Simulation summary

am-InGaZnO4, Zn atom (bonded to 4 O; 3.71 Å from the defect) at an O vacancy holding two H (charge +2; as one H on metal and a hydroxyl; the missing O was bonded to 3 In and 1 Ga; nearest metals In at 2.1 Å, In at 2.2 Å, Ga at 2.3 Å, In at 2.4 Å and Ga at 3.4 Å) | r²SCAN (remark: such values missed their lab check; a learned potential made the glass) | C_Q(⁶⁷Zn) 16.5 MHz | quadrupole asymmetry parameter η 0.42
dried amorphous SiO2, with strained, exposed Si and 1.4 free OH per nm², N atom (bonded to 2 C and Si) of intact adsorbed SiMe2(NMe2)2, coverage 0.69 per nm² | r2SCAN on r2SCAN+rVV10 geometries (remark: one small patch, and a learned potential made the glass; the surface is metastable, as it has a lower form) | N Bader charge (ground state) -1.56 e | Bader charge on N in the core-hole state, including the charge of the hole -1.34 e | number of electrons gained by the adsorbate on core-hole formation from Bader analysis, which overestimates the charge transfer 0.07